## reaction Mo((CH3)3CN)2(N(CH3)2)2* → Mo((CH3)3CN)2(CH3NCH2)(N(CH3)2)* + H* on Mo(110) precovered with 24.0 B per nm², 1.75 nm² cell
harmonic transition-state theory on r²SCAN+rVV10//rev-vdW-DF2 results
remark: the same calculation in rev-vdW-DF2 missed its lab check on clean surfaces' barriers; the barrier may be too high, as the path starts above the reactants' lowest state; the search may have missed a lower arrangement of the layer
log10 of the forward rate constant in s⁻¹ at 200 °C: -4.8
log10 of the forward rate constant in s⁻¹ at 300 °C: -1.7
log10 of the forward rate constant in s⁻¹ at 400 °C: 0.5
common logarithm of the rate constant of the back reaction in s⁻¹ per site, at 300 °C and unit coverages: -3.1
log10 of the reaction probability per incident gas molecule at 300 °C: 0.0

## SiCl3I* ⟶ SiCl2I* + Cl* at the Ni-terminated (100) facet of δ-phase Ni2Si (lattice constants b < a < c)
harmonic transition-state theory on r²SCAN+rVV10//rev-vdW-DF2 results
remark: the same calculation in rev-vdW-DF2 missed its lab check on barriers; the saddle is mainly another motion than the bond's breaking
log10 of the forward rate constant in s⁻¹ at 200 °C: 8.8
log10 of the forward rate constant in s⁻¹ at 300 °C: 9.5
log10 of the forward rate constant in s⁻¹ at 400 °C: 9.9
log10 of the reaction probability per incident gas molecule at 300 °C: 0.0

## *CH2C(N)CHO → *CH2C(N)CO + *H over Cu(111)
harmonic transition-state theory on rev-vdW-DF2 results
remark: this method missed its lab check on barriers
log10 of the forward rate constant in s⁻¹ at 200 °C: 1.8
log10 of the forward rate constant in s⁻¹ at 300 °C: 3.8
log10 of the forward rate constant in s⁻¹ at 400 °C: 5.2
common logarithm of the rate constant of the back reaction in s⁻¹ per site, at 300 °C and unit coverages: 9.9

## *TaCl3 → *TaCl2 + *Cl on Al3Ta(110) (Al-terminated)
harmonic transition-state theory on RPBE//rev-vdW-DF2 results
remark: may be bound too weakly, as this method favours another spin
log10 of the forward rate constant in s⁻¹ at 200 °C: 9.9
log10 of the forward rate constant in s⁻¹ at 300 °C: 10.4
log10 of the forward rate constant in s⁻¹ at 400 °C: 10.8
common logarithm of the rate constant of the back reaction in s⁻¹ per site, at 300 °C and unit coverages: 8.5
log10 of the reaction probability per incident gas molecule at 300 °C: 0.0

## reaction Ta((CH3)3CN)(N(CH3)2)2(NH)* → Ta((CH3)3CN)(HN(CH3)2)(N(CH3)2)N* on N-terminated ε-TaN(10-11)
harmonic transition-state theory on RPBE//rev-vdW-DF2 results
log10 of the forward rate constant in s⁻¹ at 200 °C: 2.4
log10 of the forward rate constant in s⁻¹ at 300 °C: 4.4
log10 of the forward rate constant in s⁻¹ at 400 °C: 5.7
log10 of the reverse rate constant in s⁻¹ at 300 °C: 3.5

## reaction Ti(N(CH3)2)(Cp)* → Ti(Cp)* + N(CH3)2* on Si-terminated TiSi(210) (axes b < c < a)
harmonic transition-state theory on r²SCAN+rVV10//rev-vdW-DF2 results
remark: the same calculation in rev-vdW-DF2 missed its lab check on barriers
log10 of the forward rate constant in s⁻¹ at 200 °C: 2.7
log10 of the forward rate constant in s⁻¹ at 300 °C: 4.7
log10 of the forward rate constant in s⁻¹ at 400 °C: 6.2
common logarithm of the rate constant of the back reaction in s⁻¹ per site, at 300 °C and unit coverages: 10.2

## surface step SiClOC(CH3)(CHC(CH3)(O))* → acac* + SiCl* on the Ni/Si-terminated NiSi(111) surface, acac: acetylacetonate
harmonic transition-state theory on r²SCAN+rVV10//rev-vdW-DF2 results
remark: the same calculation in rev-vdW-DF2 missed its lab check on barriers; the barrier may be too low, as DFT didn't follow the whole path
log10 of the forward rate constant in s⁻¹ at 200 °C: 6.6
log10 of the forward rate constant in s⁻¹ at 300 °C: 7.9
log10 of the forward rate constant in s⁻¹ at 400 °C: 8.9
common logarithm of the rate constant of the back reaction in s⁻¹ per site, at 300 °C and unit coverages: 1.4

## *CH3OH → *CH2OH + *H on CO*-precovered Rh(111), 6.0 CO* nm⁻², 1.01 nm² cell
harmonic transition-state theory on RPBE//rev-vdW-DF2 results
log10 of the forward rate constant in s⁻¹ at 200 °C: 4.7
log10 of the forward rate constant in s⁻¹ at 300 °C: 6.1
log10 of the forward rate constant in s⁻¹ at 400 °C: 7.0
common logarithm of the rate constant of the back reaction in s⁻¹ per site, at 300 °C and unit coverages: 7.7